V2Al5Fe [Cmmm], at 2.5 GPa | DFT-PBEsol | lattice constant a 5.285 Å | lattice constant b 7.953 Å | lattice constant c 5.289 Å | density 4.372 g/cm³ | mean distance to the nearest neighbour 2.615 Å | shortest distance from Al to its first shell of neighbours 2.588 Å